At the SevenNet-l3i5 (machine-learned potential) level, Fe$_2$NiRhGe$_8$ (space group Immm) shows a lowest zone-center optical phonon frequency (negative if imaginary) of -33.63 cm-1.